Simulation summary

* tetragonal BaSr₂Sc₂O₆ (space group I4/mmm): r2SCAN meta-GGA cell volume per atom 15.8 Å³/atom
* tetragonal Sr₂AgZn₄Sn₃ (space group P4̄m2): r2SCAN meta-GGA cell volume per atom 23.2 Å³/atom